DFT results

According to PBEsol against the same structure relaxed again, rock-salt ScS (compare: structure) has an energy in PBEsol above the lower structure in its try's report of 19 meV per atom.